Simulation summary

crystal; space group; functional; computed band gap [eV]
CdBeSiSe4; I-4; r²SCAN; 2.42